Computed values

tetragonal CdMoTeO6 (cadmium telluromolybdate) (P-42_1m) | r2SCAN meta-GGA | enthalpy of formation: -1.65 eV atom⁻¹
RbNbO3 (P4bm) | r²SCAN+rVV10 | enthalpy of formation: -2.76 eV atom⁻¹
orthorhombic AlMnTh (Imma) | r2SCAN meta-GGA | enthalpy of formation: -0.30 eV atom⁻¹
hexagonal BBe2CRe (P6_3/mmc), NSP calculation | r2SCAN meta-GGA | enthalpy of formation: -0.08 eV atom⁻¹
rhombohedral KO8S2V (R-3) | r2SCAN meta-GGA | enthalpy of formation: -1.92 eV atom⁻¹
tetragonal AuBaGeSn2 (I4mm) | DFT (PBE) | enthalpy of formation: -0.50 eV atom⁻¹
CaI2O8 (P-1) | r2SCAN meta-GGA | enthalpy of formation: -0.72 eV atom⁻¹
hexagonal KNbS2 (P6_3/mmc) | r²SCAN+rVV10 | enthalpy of formation: -1.43 eV atom⁻¹
hexagonal CdSnSr (P-62m) | r2SCAN meta-GGA | enthalpy of formation: -0.60 eV atom⁻¹
orthorhombic Ir2Te3 (Pbcn) | r²SCAN+rVV10 | enthalpy of formation: -0.26 eV atom⁻¹
cubic LuRh4Zn3 (Im-3m) | r2SCAN meta-GGA | enthalpy of formation: -0.58 eV atom⁻¹
Na3BiO3 (P-1) | DFT (PBE) | enthalpy of formation: -1.40 eV atom⁻¹
B-tantalum(V) oxide | DFT (PBE) | enthalpy of formation: -2.83 eV atom⁻¹ [lab value: Ta2O5 (phase not stated): formation enthalpy -489 kcal/mol (298 K)]
orthorhombic K2Pd3S4 (Fddd) | r2SCAN meta-GGA | enthalpy of formation: -0.84 eV atom⁻¹
orthorhombic AgHgSeTeTl (Pnma) | r²SCAN+rVV10 | enthalpy of formation: -0.21 eV atom⁻¹
Rb2Sr2Ir2O9 (P-3m1) | r2SCAN meta-GGA | enthalpy of formation: -1.68 eV atom⁻¹
rhombohedral CsIO3 (caesium iodate) (R3m) | DFT (PBE) | enthalpy of formation: -0.93 eV atom⁻¹ [lab value: CsIO3 (phase not stated): formation enthalpy -526.3 kJ/mol (298 K)]
Gd2Mg3Tl3 (Cmmm) | r2SCAN meta-GGA | enthalpy of formation: -0.29 eV atom⁻¹
hexagonal GeIr3Lu2 (P6_3/mmc) | r2SCAN meta-GGA | enthalpy of formation: -0.93 eV atom⁻¹
orthorhombic KMnCl3 (potassium manganese trichloride) (Pnma) | r2SCAN meta-GGA | enthalpy of formation: -1.90 eV atom⁻¹ [lab value: KMnCl3 (phase not stated): formation enthalpy -223.4 kcal/mol (298 K, solution calorimetry)]
beta-rhenium(IV) oxide | DFT (PBEsol) | enthalpy of formation: -1.58 eV atom⁻¹ [lab value: formation enthalpy -449 kJ/mol (orthorhombic, 298 K)]
tetragonal CeHgLiMg (P4/nmm) | r2SCAN meta-GGA | enthalpy of formation: -0.26 eV atom⁻¹
orthorhombic ordered Rb0.5Na0.5AuTe (Pmma) | r²SCAN+rVV10 | enthalpy of formation: -0.65 eV atom⁻¹
tetragonal GaPO4 (gallium orthophosphate) (I4_1/amd) | DFT (PBE) | enthalpy of formation: -1.85 eV atom⁻¹ [lab value: GaPO4 (trigonal, P3121): formation enthalpy -1413 kJ/mol]